Simulation summary

According to PBE+D3(BJ), a neutral tin vacancy (V_Sn) (site 4 of 4) in ordered SnSTe0.5Se0.5 in P3m1 (cell size N_atoms = 36) has a DOS within ~0.4 eV of EF of 0.200 states/eV per atom.
At the LAK level, neutral antisite selenium on the nickel sublattice (Se_Ni) in nickel monoselenide in R3m (cell size N_atoms = 30) shows a DOS within ~0.4 eV of EF of 0.531 states/eV per atom.